Calculated properties

DFT-PBE predicts that CSi7 (Pm, #6) has a C–neighbour distance averaged over the 4 closest atoms of 2.032 Å.
DFT (r2SCAN) gives the IrRhAl2(110) surface (P4/mmm, #123) (8.4 Å thick film) an E_surf of 2.10 J m⁻².